| Formula | Space group | Case | Method | Remark | Result |
|---|---|---|---|---|---|
| Cd2BiAsS6 | P-31c | - | LDA | doubtful: the gap is so narrow that the bands may be inverted | electron effective mass 0.75 m_e |
| ordered CdTe0.5Se0.5 | P-4m2 | (110) plane strained biaxially by -2.4% | PBEsol | - | hole mass (harmonic mean over directions) 0.115 m_e; energy relative to the unstrained cell 5.287 meV/atom; mean in-plane stress, positive in tension -1.069 GPa |